Within HSE06 on r2SCAN geometries, a Ga atom (bonded to 4 O at 1.83 to 1.91 Å) in InGaZnO4 in a low-density amorphous state at 5.53 g/cm³ (defect-free, melt-quenched sample 5) (remark: such values missed their lab check; a learned potential made the glass) is found to have a quadrupole coupling C_Q of ⁷¹Ga of 22.7 MHz.